{"compound": "Cu", "space_group": "Fm-3m", "system": "Co-F pair (Co on Cu's site and F on Cu's site), 108-site supercell, pair separation 2.12 Å, lattice-site separation 2.53 Å, 2 common host neighbors", "method": "r2SCAN meta-GGA", "remark": "a lower filling of the d orbitals may be missing", "magnetic moment on the Co atom [μB]": 1.88, "magnetic moment on the F atom [μB]": 0.01}
{"compound": "low-cristobalite SiO2 (101) facet terminated by single silanols at 4.9/nm²", "system": "Si atom (in C5H14OSbSeSi; bonded to 3 C and Se) of the adsorbed product of the step O-Sb(OEt)2* + Se(SiMe3)2 → O-Sb(OEt)(Se(SiMe3))* + SiMe3(OEt) (earlier: Sb(OEt)3 binds at O-H and loses OEt as EtOH), θ = 0.61 nm⁻²", "method": "r²SCAN+rVV10", "remark": "the product may have lower forms", "shortest Si-C bond distance [Å]": 1.86, "longest Si-C bond distance [Å]": 1.87, "r(Si-Se) [Å]": 2.31, "height along the surface normal, measured from the adsorbate-free slab's topmost heavy atom [Å]": 2.7}
{"compound": "the reaction Ni(iPr-dad)2* → Ni(CH3CH(CH3)NCHCHNC(CH3)CH3)(iPr-dad)* + H* on Ni/Si-terminated NiSi(111) precovered with 2.6 Si per nm²", "system": "1.54 nm² cell, iPr-dad: 1,4-diisopropyl-1,4-diazabutadiene", "method": "harmonic transition-state theory on optB88-vdW//rev-vdW-DF2", "remark": "the same calculation in rev-vdW-DF2 missed its lab check on clean surfaces' barriers; DFT didn't follow the whole path; may be too fast, as any rise to the separated fragments isn't counted", "log10(k1/s⁻¹), forward step, T = 200 °C": 8.2, "log10(k1/s⁻¹), forward step, T = 300 °C": 9.0, "log10(k1/s⁻¹), forward step, T = 400 °C": 9.6, "log10 of the reactive sticking coefficient at 300 °C": 0.0}
{"compound": "TiSi2", "space_group": "Fddd", "system": "randomly placed S atoms on Si sites, Si-site fraction 4%, overall site fraction 2.9/100, no phonons, direction-averaged", "method": "PBEsol + Kubo-Greenwood", "remark": "the extrapolation to zero broadening is over 20% unsure", "electrical resistivity in the T → 0 limit [uOhm cm]": 15.5, "ρ_res/c (c = defect concentration) [μΩ cm per % of sites]": 5.4}
{"compound": "borophosphosilicate glass with three B and two P to 14 Si (modelled as Si28B6P4O75)", "system": "reaction B-O + H2S → B-SH + H-O of one molecule with one B-O bond, at one 1.36 Å bond picked as typical, with the attacked B bonded to 3 O, and the leaving O to 1 B and 1 Si at an angle of 137° to the bond", "method": "r²SCAN+rVV10", "remark": "the glass is a bond-switching model", "ZPE correction to the energy of the reactant complex (relative to the isolated molecule and pristine glass) [eV]": 0.10}
{"compound": "hydroxylated wurtzite ZnO(0001), with 5.6 bridging OH per nm²", "system": "ordered monolayer of the silanetriol C8H20O3Si (O-H* + R-Si(OH)3 → O-Si(OH)2R* + H2O, R = octyl), Γ = 3.7 molecules nm⁻², 2/cell", "method": "rev-vdW-DF2", "remark": "not checked against measurements; the polar slab has an unscreened field; the silanes aren't cross-linked; protons moved, so the layer isn't quite the equation's product; includes a rearrangement of the surface", "energy of reaction per attached molecule starting from the unfunctionalised substrate and the gas (negative if downhill) [eV]": -2.08, "SAM formation energy per area vs the unfunctionalized surface and gas-phase precursor (favorable when negative) [eV/nm²]": -7.7}
{"compound": "amorphous HfO2 with 6.7 OH per nm²", "system": "O atom (in a molecule with no bond to the surface; bonded to H and S; donating an H bond to O) of intact adsorbed MeSO3H, coverage 0.84 per nm²", "method": "PBEsol ΔSCF on r²SCAN+rVV10 geometries", "remark": "not checked against measurements; one small patch, and a learned potential made the glass; at best metastable, as a reacted form is lower", "core-level O 1s binding-energy shift (relative to O bonded to H and S in gaseous MeSO3H) [eV]": -2.66}
{"compound": "reaction Ru(C6H6)(chd)* → Ru(chd)* + C6H6* on Ru(10-15) precovered with 5.9 CO per nm²", "system": "1.69 nm² cell, chd: 1,3-cyclohexadiene", "method": "r²SCAN+rVV10//rev-vdW-DF2", "remark": "the same calculation in rev-vdW-DF2 missed its lab check on clean surfaces' barriers; an adsorbate's ring lies on the surface, and has nearly left its metal; the barrier may be too high, as the path starts above the reactants' lowest state", "activation energy from the adsorbed reactant [eV]": 0.66}
{"compound": "diffusion of the O interstitial or interstitialcy along the (11-21) twin boundary in WC-type TaN", "method": "r2SCAN meta-GGA", "remark": "not checked against measurements", "activation energy for migration along [1-100] [eV]": 3.10, "activation energy for migration along [11-2-6] [eV]": 3.10, "migration barrier along the easiest direction, referenced to bulk [eV]": -1.15, "migration barrier in the easiest direction minus the bulk's, plus the segregation energy [eV]": -2.39}
{"compound": "entrance-channel complex of the gas-phase Mo(CH2CHCH2)4 + AlCl3 → Mo(CH2CHCH2)3Cl + Al(CH2CHCH2)Cl2 exchange reaction", "system": "S = 0", "method": "r²SCAN-D4//ωB97X-D3(BJ)", "remark": "not checked against measurements", "H_rel (298 K, separated reactants as zero) [kJ/mol]": -77.4}
{"compound": "ZrO2, polar orthorhombic Pca21 structure, O sublattice 3.12% vacant with no charge compensation", "system": "lattice-matched to the (111) plane of the polar phase at +2% biaxial strain, in its own lowest-energy orientation, Zr32O62 supercell", "method": "r²SCAN+rVV10", "remark": "not checked against measurements", "energy relative to the polar orthorhombic Pca2_1 film [meV per formula unit]": 0.0}
{"compound": "polar orthorhombic (Pca21) Hf0.5Zr0.5O2 with Si on 6.25% of the cation sites and uncompensated vacancies on 1.56% of the O sites", "system": "stress-free, one quasi-random Hf15Zr15Si2O63 cell", "method": "GGA-PBEsol", "remark": "not checked against measurements", "calculated energy band gap (counting any defect levels) [eV]": 2.5}